Q: What does DFT-HSE06 give for the double perovskite OsScCa<sub>2</sub>O<sub>6</sub>(010) surface (5.6 Å thick film) (remark: not the ground state)?
A: The conduction band minimum below the vacuum level is 3.1 eV.

Task: estimate the HISS result for the (001) surface plane of germanium dioxide (GeO<sub>2</sub>) [C2/m, No. 12] (6.0 Å thick film).
Answer: conduction band minimum below the vacuum level 4.6 eV

Q: What does vdW-DF2 give for the In<sub>2</sub>Cd<sub>2</sub>O<sub>5</sub>(11-20) surface [R3m, No. 160] (5.3 Å thick film)?
A: The conduction band minimum below the vacuum level is 5.4 eV.

Task: estimate the mTASK result for the ordered AlP<sub>0.2</sub>Sb<sub>0.8</sub>(100) surface [I-4, No. 82] (19.0 Å thick film).
Answer: conduction band minimum below the vacuum level 4.1 eV

Q: What does BLYP give for the (100) surface of Al3PAs2 [I-4m2] (6.0 Å film)?
A: The conduction band minimum below the vacuum level is 4.5 eV.

Task: estimate the HISS result for the (110) surface of beta-Co2As2O7 [C2/m] (5.0 Å film).
Answer: conduction band minimum below the vacuum level 3.8 eV

Q: What does DFT-PBEsol give for the LaSbP<sub>2</sub>(010) surface [Cm, No. 8] (4.0 Å thick film)?
A: The conduction band minimum below the vacuum level is 4.9 eV.

Task: estimate the SCAN+rVV10 result for the (110) surface of CsTiSeS2 [P-1] (13.7 Å film).
Answer: conduction band minimum below the vacuum level 3.6 eV

Q: What does DFT-HSE06 give for the Sr<sub>5</sub>N<sub>2</sub>S<sub>2</sub>(010) surface [C2/m, No. 12] (9.7 Å thick film)?
A: The conduction band minimum below the vacuum level is 1.9 eV.

Q: What does HISS give for the Mg<sub>2</sub>BaP<sub>2</sub>O<sub>8</sub>(10-11) surface [P-3, No. 147] (12.0 Å thick film)?
A: The conduction band minimum below the vacuum level is 1.3 eV.

Q: What does DFT-r2SCAN give for the Ce<sub>2</sub>N<sub>2</sub>Se(10-11) surface [P-3m1, No. 164] (15.1 Å thick film)?
A: The conduction band minimum below the vacuum level is 1.7 eV.

Q: What does rev-vdW-DF2 give for a 2D form of PdSeICl [P-1, No. 2] (1 monolayer)?
A: The conduction band minimum below the vacuum level is 5.2 eV.

Q: What does DFT-r2SCAN give for the (11-20) surface of BaVF6 [R-3] (7.4 Å film)?
A: The conduction band minimum below the vacuum level is 5.6 eV.

Task: estimate the HSE12 result for a sheet of AuInTe2.
Answer: conduction band minimum below the vacuum level 3.6 eV

Task: estimate the HSE06+D3(BJ) result for a 2D form of Sb<sub>6</sub>S<sub>4</sub>Se<sub>2</sub>Te<sub>3</sub> [Cm, No. 8] (2-layer slab) (remark: doubtful).
Answer: conduction band minimum below the vacuum level 4.3 eV

Task: estimate the DFT-HSE06 result for the Ni<sub>2</sub>CaO<sub>5</sub>(100) surface [Pmmn, No. 59] (7.2 Å thick film).
Answer: conduction band minimum below the vacuum level 4.3 eV

Q: What does rVV10 give for a 2D form of FeC<sub>6</sub>Sn<sub>2</sub>N<sub>6</sub> [P-3, No. 147] (2-layer slab)?
A: The conduction band minimum below the vacuum level is 1.8 eV.

Q: What does vdW-DF-cx give for the Cd<sub>3</sub>Se<sub>2</sub>Te(010) surface [Cc, No. 9] (3.8 Å thick film)?
A: The conduction band minimum below the vacuum level is 3.9 eV.

Task: estimate the rVV10 result for a 2D form of AsP [C2/m, No. 12] (3-layer slab).
Answer: conduction band minimum below the vacuum level 4.5 eV

Task: estimate the HSE12 result for the (110) surface of Rb3TaSe2Po2 [Fmm2] (17.0 Å film).
Answer: conduction band minimum below the vacuum level 2.8 eV

Q: What does r2SCAN+SOC give for the (11-20) surface plane of yttrium fluoroselenide (YSeF) [P6<sub>3</sub>/mmc, No. 194] (9.9 Å thick film)?
A: The conduction band minimum below the vacuum level is 3.9 eV.

Task: estimate the rVV10 result for a 2D form of SnZrHfSe<sub>6</sub> [R3, No. 146] (2-layer slab).
Answer: conduction band minimum below the vacuum level 5.9 eV

Task: estimate the DFT-PBEsol result for a neutral missing calcium atom in a sheet of CaPS<sub>3</sub> (supercell size: 40 atoms).
Answer: conduction band minimum below the vacuum level 6.6 eV

Task: estimate the DFT-HSE06 result for a thin film exposing the (010) face of Ag<sub>2</sub>RbCl<sub>3</sub> (film thickness ~8 Å, plane indexed on the ordered lattice, Na replacing the outermost Ag atoms).
Answer: conduction band minimum below the vacuum level 2.0 eV

Task: estimate the DFT-r2SCAN result for the CdCu<sub>2</sub>SiS<sub>3</sub>Se(010) surface [Cm, No. 8] (15.5 Å thick film).
Answer: conduction band minimum below the vacuum level 4.2 eV

Q: What does rVV10 give for a 2D form of LaBrI<sub>2</sub> [Cmcm, No. 63] (1 monolayer)?
A: The conduction band minimum below the vacuum level is 4.0 eV.

Q: What does HSEsol give for the SnCdTlKTe<sub>4</sub>(001) surface [I222, No. 23] (12.7 Å thick film)?
A: The conduction band minimum below the vacuum level is 4.1 eV.

Task: estimate the DFT-PBEsol result for the Zn<sub>2</sub>SrP<sub>2</sub>(101) surface [I4/mmm, No. 139] (11.2 Å thick film).
Answer: conduction band minimum below the vacuum level 4.0 eV

Q: What does HISS give for the HfBa<sub>2</sub>Se<sub>4</sub>(100) surface [I4/mmm, No. 139] (10.2 Å thick film)?
A: The conduction band minimum below the vacuum level is 3.0 eV.

Q: What does HLE17 give for a 2D form of chromium sulfide chloride (CrSCl) [P3m1, No. 156] (3-layer slab) (remark: doubtful)?
A: The conduction band minimum below the vacuum level is 6.7 eV.

Task: estimate the DFT-HSE06 result for the ordered ZnSe<sub>0.6</sub>Te<sub>0.4</sub>(11-20) surface [R3m, No. 160] (8.2 Å thick film).
Answer: conduction band minimum below the vacuum level 3.4 eV

Task: estimate the HISS result for the (010) surface of ThZrTiO6 [Cm] (7.8 Å film).
Answer: conduction band minimum below the vacuum level 1.9 eV